First-principles data

Nb6C3N [R3], neutral Nb vacancy (site 1 of 2), 40-atom cell | vdW-DF-cx | D(E) averaged from about 0.4 eV below to about 0.4 eV above EF: 0.459 states/eV per atom
cubic intermetallic WAl12 [#204], Be on the Al site (Be_{Al}), dopant: Be, 2.08% | r²SCAN (remark: doubtful) | D(E) averaged from about 0.4 eV below to about 0.4 eV above EF: 0.321 states/eV per atom
rhombohedral barium iridium sulfide Ba4IrS6 [#167] | GGA-PBEsol (remark: doubtful: the average over energy may be far from the value at the Fermi level itself, and can even change the other way) | D(E) averaged from about 0.4 eV below to about 0.4 eV above EF: 0.555 states/eV per atom
tetragonal intermetallic Sr2MgIn7 [#115], Sn on the In site (Sn_{In}) (site 2 of 5), 1 out of 28 | r²SCAN | D(E) averaged from about 0.4 eV below to about 0.4 eV above EF: 0.274 states/eV per atom
monoclinic intermetallic Ta5NbRu6 [#12], neutral Ru monovacancy (V_{Ru}) (next to 2 Nb, 5 Ru and 6 Ta), 24-atom simulation cell | AM05 | D(E) averaged from about 0.4 eV below to about 0.4 eV above EF: 0.669 states/eV per atom
cubic intermetallic TaWCr4 [#216], neutral Ta monovacancy (V_{Ta}), 24-atom simulation cell | HISS | D(E) averaged from about 0.4 eV below to about 0.4 eV above EF: 0.514 states/eV per atom
tetragonal intermetallic MgPt2In [#123], Fe on the Pt site (Fe_{Pt}), 1 out of 16 | r²SCAN+rVV10 | D(E) averaged from about 0.4 eV below to about 0.4 eV above EF: 0.299 states/eV per atom | spin polarisation near the Fermi level: -3.07 % | M_tot per cell: 2.079 μB | maximum spin magnetic moment on a single atom: 2.709 μB
trigonal strontium calcium zinc silicide SrCaZn2Si2 [#164], neutral Zn on the Si site (Zn_{Si}), 24-atom simulation cell | GGA-PBEsol | D(E) averaged from about 0.4 eV below to about 0.4 eV above EF: 0.355 states/eV per atom
cubic intermetallic TbNi4Au [#216], neutral Tb monovacancy (V_{Tb}), 24-atom simulation cell | GGA-PBEsol | D(E) averaged from about 0.4 eV below to about 0.4 eV above EF: 2.004 states/eV per atom | spin polarisation near the Fermi level: -59.46 % | M_tot per cell: 24.09 μB | maximum spin magnetic moment on a single atom: 6.018 μB
tetragonal intermetallic Mg3Ag4Al [#139], Au on the Mg site (Au_{Mg}) (14-fold site), dopant: Au, 3.7% | r²SCAN+SOC | D(E) averaged from about 0.4 eV below to about 0.4 eV above EF: 0.219 states/eV per atom
monoclinic iron cobalt gallium carbide Fe2CoGaC [#10], N on the C site (N_{C}), 1 out of 6 | r²SCAN | D(E) averaged from about 0.4 eV below to about 0.4 eV above EF: 0.560 states/eV per atom | spin polarisation near the Fermi level: -45.42 % | M_tot per cell: 32.39 μB | maximum spin magnetic moment on a single atom: 2.229 μB
AuCuIn [I4mm], Zn substituting for Cu, 1 in 9 | rMS-RPBEl | D(E) averaged from about 0.4 eV below to about 0.4 eV above EF: 0.303 states/eV per atom
triclinic titanium tungsten molybdenum carbide Ti2WMoC3 [#1], Ta on the Mo site (Ta_{Mo}), 1 out of 4 | HISS | D(E) averaged from about 0.4 eV below to about 0.4 eV above EF: 0.264 states/eV per atom
Au4InSnSb2 [I4/mmm] | r²SCAN+rVV10 | D(E) averaged from about 0.4 eV below to about 0.4 eV above EF: 0.444 states/eV per atom
CoSiGe [F-43m] | SOGGA11 | D(E) averaged from about 0.4 eV below to about 0.4 eV above EF: 0.512 states/eV per atom | mixing energy relative to CoSi2 and CoGe2 in the Fm-3m structure: 39.08 meV per atom
CaPtGe [P21/c] | HSE | D(E) averaged from about 0.4 eV below to about 0.4 eV above EF: 0.199 states/eV per atom
trigonal intermetallic ZrRh3Zn2 [#164], Nb on the Zr site (Nb_{Zr}), 1 out of 6 | GGA-PBEsol | D(E) averaged from about 0.4 eV below to about 0.4 eV above EF: 0.365 states/eV per atom
monoclinic hafnium tin antimonide Hf5SnSb2 [#15], Al on the Sn site (Al_{Sn}), 1 out of 4 | r²SCAN+D3(BJ)-ATM | D(E) averaged from about 0.4 eV below to about 0.4 eV above EF: 0.618 states/eV per atom
tetragonal intermetallic La2Ir4CuGa3 [#115], neutral Cu interstitial (Cu_{i}), 30-atom simulation cell | optB88-vdW (remark: doubtful: the average over energy may be far from the value at the Fermi level itself, and can even change the other way) | D(E) averaged from about 0.4 eV below to about 0.4 eV above EF: 0.427 states/eV per atom
cubic barium platinum germanide BaPt4Ge12 [#204] | HISS | D(E) averaged from about 0.4 eV below to about 0.4 eV above EF: 0.418 states/eV per atom
tetragonal intermetallic LaPt3Sn [#99], neutral Pt monovacancy (V_{Pt}) (10-fold site), 30-atom simulation cell | GGA-PBEsol | D(E) averaged from about 0.4 eV below to about 0.4 eV above EF: 0.435 states/eV per atom
hexagonal calcium nitride Ca3N [#193] | HSE | D(E) averaged from about 0.4 eV below to about 0.4 eV above EF: 0.394 states/eV per atom
trigonal Pt3TeS3Se2 [#156], P on the S site (P_{S}) (site 1 of 3), 1 out of 12 | rVV10 | D(E) averaged from about 0.4 eV below to about 0.4 eV above EF: 0.265 states/eV per atom
cubic Pd [#225], substitutional W impurity (W_{Pd}), 1 out of 27 | optB88-vdW | D(E) averaged from about 0.4 eV below to about 0.4 eV above EF: 1.463 states/eV per atom